First-principles data

Crystal, Space group, System, Functional, Remark, Result
WMoIrCu, Pmm2, +1% uniaxial strain along [010], PET-OMat-S (machine-learned potential), -, "E_strain 1.697 meV atom⁻¹; uniaxial stress (+ tensile, − compressive) 3.583 GPa"
monoclinic Y₂C₃N₆, C2/m, -1.2% (001) biaxial strain, PBEsol, -, E_strain 2.129 meV atom⁻¹; mean biaxial stress (tension positive) -2.126 GPa
Ni2AgCu2Al5, C2/m, -2.4% biaxial strain in the (010) plane, PBEsol, doubtful, E_strain 13.61 meV atom⁻¹
tetragonal Y₃ZrRh₄, P4/mmm, +2% (001) biaxial strain, PET-OMAD-S (machine-learned potential), -, E_strain 5.898 meV atom⁻¹; mean biaxial stress (tension positive) 2.463 GPa
monoclinic Ag₃Al₅, Cm, "ε_biax = +2% in the (001) plane, all other strains zero", EAM (force field), -, E_strain 8.133 meV atom⁻¹; mean biaxial stress (tension positive) 3.506 GPa
ZrTa2C3, I4/mmm, -2.4% uniaxial strain along [100], SevenNet-0 (machine-learned potential), -, "E_strain 6.582 meV atom⁻¹; uniaxial stress (+ tensile, − compressive) -7.399 GPa"
orthorhombic Fe₂PtAu₃Ir₂, Pmmm, +1.6% (010) biaxial strain, MACE-MPA-0 (machine-learned potential), -, E_strain 4.499 meV atom⁻¹; mean biaxial stress (tension positive) 2.756 GPa
hexagonal Ti₃Al, P6₃/mmc, +1% (11-20) biaxial strain, r2SCAN, -, E_strain 2.274 meV atom⁻¹; mean biaxial stress (tension positive) 2.226 GPa
orthorhombic Ca₂Co₂SiN, Immm, "ε_biax = -1.5% in the (010) plane, all other strains zero", MACE-MPA-0 (machine-learned potential), -, E_strain 3.823 meV atom⁻¹; mean biaxial stress (tension positive) -2.590 GPa
monoclinic CrSi, P2₁/c, -1% strain applied along the [100] axis, MACE-MPA-0 (machine-learned potential), -, "E_strain 0.806 meV atom⁻¹; uniaxial stress (+ tensile, − compressive) -2.056 GPa"
chalcopyrite ZnSnP₂, I-42d, +2% (110) biaxial strain, SG4, -, E_strain 7.975 meV atom⁻¹; mean biaxial stress (tension positive) 2.905 GPa
monoclinic Ba₃Ag₂Sb₄, C2/m, under +4.5% shear between [001] and [010], HSE06, -, E_strain 2.892 meV atom⁻¹; σ_shear 0.612 GPa
orthorhombic Mn₂CuAu₃, Cmmm, under +1.2% shear between [001] and [100], MACE-MPA-0 (machine-learned potential), doubtful: it relaxed to a cell whose proportions differ from the given one's by over 8%, E_strain 0.495 meV atom⁻¹; σ_shear 0.802 GPa
tetragonal CaFe₂Si₂, I4/mmm, -1% strain applied along the [001] axis, LDA, doubtful, "E_strain 0.375 meV atom⁻¹; uniaxial stress (+ tensile, − compressive) -1.145 GPa"
γ-Ba₄Ta₂O₉, P6₃/m, +2.4% strain applied along the [1-100] axis, PBEsol, -, "E_strain 2.869 meV atom⁻¹; uniaxial stress (+ tensile, − compressive) 2.202 GPa"
Zr2TiWN4, C2/m, "-1.5% biaxial strain in the (100) plane, other dimensions held", r2SCAN, doubtful, E_strain 10.84 meV atom⁻¹
B2 PdAl, Pm-3m, +1.6% biaxial strain in the (001) plane, HSE06, "doubtful: the k-mesh, or the interpolation on it, may be too coarse", E_strain 5.137 meV atom⁻¹; mean biaxial stress (tension positive) 3.388 GPa
cubic UNi₄In, F-43m, +0.5% strain applied along the [110] axis, SevenNet-0 (machine-learned potential), -, "E_strain 0.090 meV atom⁻¹; uniaxial stress (+ tensile, − compressive) 0.397 GPa"
rhombohedral LaClAt₂, R3m, +3% (0001) biaxial strain, PET-MAD-S 1.6+D3(BJ) (machine-learned potential), -, E_strain 19.27 meV atom⁻¹; mean biaxial stress (tension positive) 2.392 GPa
hexagonal Hf₃IrPdIn₃, P-6, -1% (11-20) biaxial strain, r2SCAN, doubtful, E_strain 2.434 meV atom⁻¹
tetragonal Ti₄NiRh, P4/mmm, -2% (001) biaxial strain, r2SCAN, -, E_strain 9.973 meV atom⁻¹; mean biaxial stress (tension positive) -4.858 GPa
orthorhombic Pb₃SnS₂Se₂, Pmm2, +1.5% strain applied along the [100] axis, PBEsol, -, "E_strain 0.900 meV atom⁻¹; uniaxial stress (+ tensile, − compressive) 0.755 GPa"
W4Se5Te3, P3m1, +1% biaxial strain in the (0001) plane, LDA, -, E_strain 2.736 meV atom⁻¹; mean biaxial stress (tension positive) 2.057 GPa
C14H18Au2Cl4N2, C2/m, -0.75% biaxial strain in the (001) plane, PET-OMat-S+D3(BJ) (machine-learned potential), -, E_strain 0.133 meV atom⁻¹; mean biaxial stress (tension positive) -0.287 GPa